Calculated properties

Within DFT-HSE06, a Si dangling bond (backed by two Si and one O) with added H near the interface of HfO2/nitrided SiO2 on Si(001) (in the silicon, 0.4 Å away from interface 1 with SiO2, top (001) face) (remark: one site in one model; a lower structure may be missing; this method missed its lab check) is found to have a binding energy (positive if bound) relative to a free H atom (charge 0 before and after) of 3.63 eV, a binding energy (positive if bound) relative to a free H atom (Fermi level at the VBM of Si) of 3.34 eV, a binding energy (positive if bound) relative to a free H atom (Fermi level at mid-gap of Si) of 3.63 eV and a binding energy (positive if bound) relative to a free H atom (Fermi level at the CBM of Si) of 3.61 eV.
SiPh(OMe)3 adsorbed on Si0.5Ge0.5(100)-(2×1), with one H on each dimer atom (molecularly adsorbed at 0.41 per nm²) was studied in RPBE-D3//r2SCAN+rVV10 (remark: not checked against measurements; one random arrangement of the alloy), where its adsorption energy (negative if bound) equals -0.50 eV.
Within HSE06 on r2SCAN+rVV10 geometries, 3R-stacked bilayer MoS2 (AbA BcB) (under -1% biaxial strain, stacking listed bottom to top, anions in uppercase) (remark: not checked against measurements) is found to have a computed band gap of 2.0 eV.
N at an interstitial site in ordered Ge0.25Si0.75 (P-4m2) (ordered phase of the alloy) was studied in DFT-r2SCAN (remark: the spin is unsure; a lower state may be missing), where its unpaired electrons (charge +1) equals 0.0, its unpaired electrons (charge 0) equals 1, its unpaired electrons (charge -1) equals 0.0 and its local moment on the N atom (charge 0, in its PAW sphere) equals 0.02 μB.